First-principles data

## WTi2Pt (P4/mmm)
PET-OMAD-S (machine-learned potential) results
compression modulus: 192 GPa

## CaMgCdSb2 (Cm)
PET-OMAD-S (machine-learned potential) results
compression modulus: 42 GPa

## YZn2AlSi (Imm2)
hybrid DFT (HSE06) results
compression modulus: 87 GPa

## Mg5Au3 (Cmmm)
PET-OMat-S (machine-learned potential) results
compression modulus: 61 GPa

## TiNb2Ir9 (P-3m1)
PET-OMAD-S (machine-learned potential) results
compression modulus: 294 GPa

## Gd2Co2Si5Ge (Amm2)
DFT (PBEsol) results
compression modulus: 128 GPa

## Mg2Si2PSb2As (C2)
SevenNet-l3i5 (machine-learned potential) results
compression modulus: 53 GPa

## AgHgSc2Au4Si4 (Imm2)
DFT (PBEsol) results
compression modulus: 113 GPa